formula; space group; case; functional; result
HfZrNb2O8; Pmm2; (001) in-plane biaxial strain of +1%; PW91; "energy relative to the unstrained cell 3.904 meV/atom; mean in-plane stress, positive in tension 5.259 GPa"
Ta2WCN2; Amm2; +1.5% strain applied along the [010] axis; DFT-PBE; calculated band gap 0.0 eV